DFT results

DFT (PBE) predicts that M-type LuTaO4 [C2/c] (-1% biaxial strain in the (010) plane) has an E_strained − E_unstrained of 3.068 meV atom⁻¹ and an average in-plane stress (σ_xx + σ_yy)/2 (tensile > 0) of -3.886 GPa. MACE-MPA-0 (machine-learned potential) predicts that Si3C [R3m, No. 160] (-4.5% uniaxial strain along [1-100], other dimensions held) has an E_strained − E_unstrained of 9.742 meV atom⁻¹ and a tension-positive uniaxial stress of -4.469 GPa.